First-principles data

At the r2SCAN+U+rVV10 level, Br₆HgMnNa₂ (space group R3) shows a net magnetic moment μ of 0.00 μB/atom.
At the r2SCAN+rVV10 level, Cl₈Ga₂InRb (space group P3̄) shows an ab-plane hole mass of 14 m_0 and a hole effective mass along the c axis of 1.4 m_0.
According to DFT-r2SCAN, BCrNi (space group C2/m) has an ε1 at 633 nm of -2.4 and an imaginary part of the dielectric constant at a wavelength of 633 nm of 31.
At the r2SCAN+rVV10 level, C₉H₁₆ClCuNO₈ (space group P1̄) shows an elastic stiffness C24 of -4.3 GPa, an elastic stiffness C25 of -0.6 GPa, an elastic stiffness C26 of -0.6 GPa, an elastic stiffness C34 of -2.3 GPa, an elastic stiffness C35 of 1.1 GPa and an elastic stiffness C36 of 3.3 GPa.
At the DFT-r2SCAN level, BaAg8Al4 (space group I4/mmm) shows an avg. Bader vol. (Ba) of 23.9 Å3, an avg. Bader vol. (Ag) of 20.8 Å3 and an avg. Bader vol. (Al) of 13.4 Å3.
At the DFT-r2SCAN level, AgMg₃Sc (space group C2/m) shows an ε1 at 633 nm of -7.2 and an imaginary part of the dielectric constant at a wavelength of 633 nm of 17.
According to DFT-r2SCAN, LaN₄PZn₂ (space group I4̄2m) has a band-gap shift per unit pressure of 34.7 meV/GPa, a theoretical bandgap volume deformation potential αV of -5.42 eV, a theoretical dE_g^dir/d ln V of -3.35 eV and an inverse volume compressibility of 156 GPa.
According to GW (G0W0 from r2SCAN), Ba3Bi2O6 (space group I4/mmm) has a theoretical bandgap of 1.47 eV.